Crystal	Space group	Case	Theory	Calculated band gap Eg [eV]
LaAgAlSi2	I4mm, tetragonal	-	PBEsol	0.00
Ta2Pb	I4/mmm, tetragonal	-3.6% biaxial strain in the (110) plane, other dimensions held	PBEsol+SOC	0.00
Cd2AsBr	I-42d, tetragonal	-	r2SCAN+D3(BJ)	0.95
CaAl2C2	P-3m1, trigonal	at 4 GPa	HSE06	1.62